Calculated properties

MoCo₃ (I4/mmm) | LDA+SOC | magnetic moment per atom 0.32 μB per atom
CoMn₇ (Fm3̄m), fixed CoNi₇ cell | PBEsol+SOC | magnetic moment per atom 0.00 μB per atom
half-Heusler MnCoTe, +3% [111] uniaxial strain | PBEsol | magnetic moment per atom 1.33 μB per atom
HfMnAuRh (F4̄3m), fixed HfMnRuRh cell | LDA | magnetic moment per atom 0.96 μB per atom
VPt (Pm3̄m) | LDA+SOC | magnetic moment per atom 0.81 μB per atom
orthorhombic CuGeO3 (Pmma), -1% uniaxial strain along [010] | HSE06+D3(BJ) (remark: not the ground state) | magnetic moment per atom 0.20 μB per atom
Co8Sn (I4/mmm) | AM05 | magnetic moment per atom 1.30 μB per atom
CoPt₃O₆ (Cmmm) | LDA+U (remark: not the ground state) | magnetic moment per atom 0.30 μB per atom